Simulation summary

Formula	Space group	Method	Result
LaLuO₃(112) surface	Pnma, #62	DFT-r2SCAN	surface energy 1.20 J/m2
Ta₆MoN₇	P6̄, #174	DFT-r2SCAN	formation energy -1.20 eV/atom